We ran HSE06@PBE on S1 Se1 Sn1(110) (Imma) (10.6 Å film) and found that its ionization energy is 6.38 eV. When rock salt scandium(III) nitride(001) (6.8 Å film) is calculated with r2SCAN, the ionization energy is 3.63 eV. When the (11-20) surface of MgZnSSe (P3m1) (8.1 Å film) is calculated with PBE+U, the ionization energy is 6.19 eV. We ran HSE06@PBE on a (001)-oriented surface of cassiterite (tin(IV) oxide) (4.8 Å film) and found that its ionization energy is 7.62 eV. As measured, SnO2 (P42/mnm) has an ionisation energy of 7.9 eV (valence band maximum relative to vacuum). We ran r2SCAN on B2 N3 Sc1(110) (C2/m) (7.6 Å film) and found that its ionization energy is 5.11 eV. We ran PBE+D3(BJ) on a nanosheet of Mo1 S1 Se1 (P3̄m1) (3 layers) (remark: doubtful) and found that its ionization energy is 4.58 eV. When a nanosheet of ordered Sn₀.₅Ge₀.₅Bi₂Te₄ (P1̄) (2 layers) is calculated with LDA, the ionization energy is 5.20 eV. When β-NbNO(001) (7.6 Å film) is calculated with PBE, the ionization energy is 6.79 eV. We ran r2SCAN on Ir1 Sb1 Te1(100) (Pca2₁) (12.8 Å film) and found that its ionization energy is 4.93 eV. When the (11-20) surface of wurtzite AlP (P63mc) (7.7 Å film) is calculated with HSE06@PBE, the ionization energy is 6.34 eV. When As1 Tl1(110) (F4̄3m) (9.0 Å film) is calculated with PBE, the ionization energy is 4.68 eV. When Al1 O6 Sc1 Y2(112̄0) (P6̄m2) (3.5 Å film) is calculated with r2SCAN, the ionization energy is 6.14 eV. When ordered Al₀.₅Ga₀.₅N(112̄0) (P3m1) (6.3 Å film) is calculated with PBE0@PBE, the ionization energy is 7.12 eV. We ran LDA on the (10-11) surface of hexagonal La2O2S (P-3m1) (12.4 Å film) and found that its ionization energy is 5.01 eV. We ran PBE+D3 on the (11-20) surface of Al2PAs (R3m) (9.9 Å film) and found that its ionization energy is 5.47 eV. We ran PBEsol on platinous sulfide(101) (P4₂/mmc) (12.1 Å film) and found that its ionization energy is 5.39 eV. When a nanosheet of Mo3 S4 Se2 (Cm) (1 layer) is calculated with LDA (remark: doubtful), the ionization energy is 5.70 eV. When ordered Ga₀.₂₅Al₀.₇₅N(112̄0) (P3m1) (6.3 Å film) is calculated with PBE+D4, the ionization energy is 5.88 eV. When Cd3 S1 Se1 Te1(100) (Imm2) (6.6 Å film) is calculated with PBEsol, the ionization energy is 5.41 eV. When a neutral vacant sulfur site (site 3 of 5) in a sheet of ordered Sc₂Se₀.₅S₂.₅ (30-atom cell) is calculated with r²SCAN+D3(BJ)-ATM (remark: doubtful), the ionization energy is 5.13 eV. When a nanosheet of S6 Sn2 Ti1 (C2/m) (2 layers) is calculated with PBE+D3(BJ), the ionization energy is 6.37 eV. When a nanosheet of tin(II) oxide (Pmn2₁) (3 layers) is calculated with PBE+D3(BJ), the ionization energy is 4.96 eV. When SnO (P4/nmm) is measured, the ionisation energy is 4.65 eV (film, p-type, measured in air, photoelectron spectroscopy in air). When Ag1 As2 Cu1 S2(100) (Pmn2₁) (5.8 Å film) is calculated with PBE+D3, the ionization energy is 5.05 eV. When Na1 S2 Yb1(112̄0) (R3̄m) (7.7 Å film) is calculated with r2SCAN (remark: 4f levels left out), the ionization energy is 5.32 eV.